Calculated properties

## VBiKCl6 in #163
r2SCAN+U+rVV10 results
m_e* (DOS): 3.1 m_0
conduction-band effective DOS at room temperature: 1.4e+20 cm⁻³
spacing of the two lowest conduction bands in the spin channel of the CBM: 0.00 eV
energy separation to the opposite-spin conduction band minimum: 0.04 eV
effective mass of a hole (m*_h): 17 m_0
hole DOS effective mass: 6.0 m_0

## NpPtSr2O6 in #12
DFT (r2SCAN) results
shortest Np–O bond length: 1.95 Å
shortest Pt–O bond length: 2.01 Å
shortest Sr–O bond length: 2.45 Å